Q: What does binary-encounter-Bethe (BEB) theory on Hartree-Fock orbitals with an ωB97M-V threshold give for gaseous MeCN (name: acetonitrile)?
A: The total electron-impact ionization cross section at the peak is 5.79 Å².

Q: What does binary-encounter-Bethe (BEB) theory on Hartree-Fock orbitals with an ωB97M-V threshold give for gaseous CoH2 (name: cobalt dihydride) (remark: not checked against measurements; its ionization threshold is unsure; Hartree-Fock's electronic state may differ from DFT's)?
A: The total electron-impact ionization cross section at the peak is 4.35 Å² and the electron ionization (EI) cross-section peak energy is 66 eV.

Task: estimate the binary-encounter-Bethe (BEB) theory on Hartree-Fock orbitals with an ωB97M-V threshold result for gaseous RhH(PF3)2 (name: hydridobis(trifluorophosphine)rhodium) (remark: not checked against measurements; Hartree-Fock's electronic state may differ from DFT's).
Answer: total electron-impact ionization cross section at the peak 15.6 Å² and electron ionization (EI) cross-section peak energy 104 eV

Task: estimate the binary-encounter-Bethe (BEB) theory on Hartree-Fock orbitals with an ωB97M-V threshold result for gaseous MoO(Me-amd) (name: (N,N'-dimethylacetamidinato)oxomolybdenum) (remark: not checked against measurements; Hartree-Fock's electronic state may differ from DFT's).
Answer: total electron-impact ionization cross section at the peak 19.3 Å² and electron ionization (EI) cross-section peak energy 80 eV

Task: estimate the binary-encounter-Bethe (BEB) theory on Hartree-Fock orbitals with an ωB97M-V threshold result for gaseous ZrF2(OH) (name: difluoro(hydroxo)zirconium) (remark: not checked against measurements; Hartree-Fock's electronic state may differ from DFT's).
Answer: total electron-impact ionization cross section at the peak 7.54 Å² and electron ionization (EI) cross-section peak energy 100 eV

Q: What does binary-encounter-Bethe (BEB) theory on Hartree-Fock orbitals with an ωB97M-V threshold give for gaseous SnFI2 (name: fluorodiiodotin) (remark: not checked against measurements)?
A: The total electron-impact ionization cross section at the peak is 14.1 Å² and the electron ionization (EI) cross-section peak energy is 60 eV.

Q: What does binary-encounter-Bethe (BEB) theory on Hartree-Fock orbitals with an ωB97M-V threshold give for gaseous LiBr (name: lithium bromide) (remark: not checked against measurements)?
A: The total electron-impact ionization cross section at the peak is 7.51 Å² and the electron ionization (EI) cross-section peak energy is 49 eV.

Task: estimate the binary-encounter-Bethe (BEB) theory on Hartree-Fock orbitals with an ωB97M-V threshold result for gaseous P(SH)3 (name: tris(sulfanyl)phosphine) (remark: not checked against measurements).
Answer: total electron-impact ionization cross section at the peak 15.2 Å² and electron ionization (EI) cross-section peak energy 62 eV

Task: estimate the binary-encounter-Bethe (BEB) theory on Hartree-Fock orbitals with an ωB97M-V threshold result for gaseous Co(iPr-amd) (name: (N,N'-diisopropylacetamidinato)cobalt) (remark: not checked against measurements; Hartree-Fock's electronic state may differ from DFT's).
Answer: total electron-impact ionization cross section at the peak 26.6 Å² and electron ionization (EI) cross-section peak energy 78 eV

Q: What does binary-encounter-Bethe (BEB) theory on Hartree-Fock orbitals with an ωB97M-V threshold give for gaseous MoCpMe (name: (cyclopentadienyl)(methyl)molybdenum) (remark: not checked against measurements; Hartree-Fock's electronic state may differ from DFT's)?
A: The total electron-impact ionization cross section at the peak is 19.9 Å² and the electron ionization (EI) cross-section peak energy is 70 eV.

Task: estimate the binary-encounter-Bethe (BEB) theory on Hartree-Fock orbitals with an ωB97M-V threshold result for gaseous GeOI (name: iodooxogermanium) (remark: not checked against measurements; its ionization threshold is unsure).
Answer: total electron-impact ionization cross section at the peak 9.30 Å² and electron ionization (EI) cross-section peak energy 61 eV

Q: What does binary-encounter-Bethe (BEB) theory on Hartree-Fock orbitals with an ωB97M-V threshold give for gaseous SeBr(NH2) (name: amidobromoselenium) (remark: not checked against measurements)?
A: The total electron-impact ionization cross section at the peak is 10.5 Å² and the electron ionization (EI) cross-section peak energy is 64 eV.

Task: estimate the binary-encounter-Bethe (BEB) theory on Hartree-Fock orbitals with an ωB97M-V threshold result for gaseous MnMe(CO)3 (name: tricarbonyl(methyl)manganese) (remark: not checked against measurements; Hartree-Fock's electronic state may differ from DFT's; a ground state's spin is unsure).
Answer: total electron-impact ionization cross section at the peak 13.8 Å² and electron ionization (EI) cross-section peak energy 94 eV

Task: estimate the binary-encounter-Bethe (BEB) theory on Hartree-Fock orbitals with an ωB97M-V threshold result for gaseous InClI (name: chloroiodoindium) (remark: not checked against measurements).
Answer: total electron-impact ionization cross section at the peak 12.2 Å² and electron ionization (EI) cross-section peak energy 62 eV

Task: estimate the binary-encounter-Bethe (BEB) theory on Hartree-Fock orbitals with an ωB97M-V threshold result for gaseous ZnEt2 (name: diethylzinc (DEZ)) (remark: not checked against measurements).
Answer: total electron-impact ionization cross section at the peak 14.4 Å² and electron ionization (EI) cross-section peak energy 75 eV

Task: estimate the binary-encounter-Bethe (BEB) theory on Hartree-Fock orbitals with an ωB97M-V threshold result for gaseous c-C6H12 (name: cyclohexane).
Answer: total electron-impact ionization cross section at the peak 15.6 Å²

Q: What does binary-encounter-Bethe (BEB) theory on Hartree-Fock orbitals with an ωB97M-V threshold give for gaseous SiH2(NEt2) (name: (diethylamido)dihydridosilicon) (remark: not checked against measurements)?
A: The total electron-impact ionization cross section at the peak is 16.8 Å² and the electron ionization (EI) cross-section peak energy is 72 eV.

Q: What does binary-encounter-Bethe (BEB) theory on Hartree-Fock orbitals with an ωB97M-V threshold give for gaseous NiO(OH) (name: hydroxooxonickel) (remark: not checked against measurements; its ionization threshold is unsure; Hartree-Fock's electronic state may differ from DFT's)?
A: The total electron-impact ionization cross section at the peak is 5.92 Å² and the electron ionization (EI) cross-section peak energy is 108 eV.

Q: What does binary-encounter-Bethe (BEB) theory on Hartree-Fock orbitals with an ωB97M-V threshold give for gaseous ZrF4(CO) (name: carbonyltetrafluorozirconium) (remark: not checked against measurements; its ionization threshold is unsure; Hartree-Fock's electronic state may differ from DFT's)?
A: The total electron-impact ionization cross section at the peak is 9.23 Å² and the electron ionization (EI) cross-section peak energy is 119 eV.

Q: What does binary-encounter-Bethe (BEB) theory on Hartree-Fock orbitals with an ωB97M-V threshold give for gaseous Ge(SiH3)4 (name: tetrakis(silyl)germane) (remark: not checked against measurements)?
A: The total electron-impact ionization cross section at the peak is 21.7 Å² and the electron ionization (EI) cross-section peak energy is 58 eV.

Q: What does binary-encounter-Bethe (BEB) theory on Hartree-Fock orbitals with an ωB97M-V threshold give for gaseous Al(iBu)2 (name: diisobutylaluminium) (remark: not checked against measurements)?
A: The total electron-impact ionization cross section at the peak is 25.0 Å² and the electron ionization (EI) cross-section peak energy is 70 eV.

Q: What does binary-encounter-Bethe (BEB) theory on Hartree-Fock orbitals with an ωB97M-V threshold give for gaseous SiH3(vinyl) (name: vinylsilane) (remark: not checked against measurements)?
A: The total electron-impact ionization cross section at the peak is 8.97 Å² and the electron ionization (EI) cross-section peak energy is 68 eV.

Task: estimate the binary-encounter-Bethe (BEB) theory on Hartree-Fock orbitals with an ωB97M-V threshold result for gaseous ScH3 (name: scandium trihydride) (remark: not checked against measurements; Hartree-Fock's electronic state may differ from DFT's).
Answer: total electron-impact ionization cross section at the peak 5.88 Å² and electron ionization (EI) cross-section peak energy 56 eV

Q: What does binary-encounter-Bethe (BEB) theory on Hartree-Fock orbitals with an ωB97M-V threshold give for gaseous HfCp2Br2 (name: dibromobis(cyclopentadienyl)hafnium) (remark: not checked against measurements; Hartree-Fock's electronic state may differ from DFT's)?
A: The total electron-impact ionization cross section at the peak is 32.5 Å² and the electron ionization (EI) cross-section peak energy is 70 eV.